| Crystal | Symmetry | experimental value | Theory | Remark | ΔEf [eV/atom] |
|---|---|---|---|---|---|
| La2ScTl9 | P-3m1 | - | LAK | doubtful: it includes the strain energy of another functional's geometry | -0.05 |
| YAlO₃ | R3̄c | YAlO3 (perovskite, Pnma): formation enthalpy -1813.4 kJ/mol (298 K) | DFT (PBE) | - | -3.26 |